Calculated properties

## Cd5SSeTe3 (Cm), (010) surface, 4.4 Å film
r2SCAN results
calculated band gap: 2.40 eV

## tetragonal NiSrSiN (P4/nmm), (100) surface plane, film thickness 5.6 Å
HSE06 results
calculated band gap: 0.00 eV

## V2GaC (P63/mmc)
HISS results
calculated band gap: 0.00 eV

## Ta2AlO6 (P42/mnm), (001) surface, 8.9 Å film
r2SCAN+SOC results
calculated band gap: 0.00 eV